We ran r²SCAN on BaGeSi3O9 [P-6c2, hexagonal] and found that its calculated density is 4.03 g/cm3, its energy relative to the most stable decomposition products is -17 meV per atom and its atomization energy per atom is 6.12 eV per atom.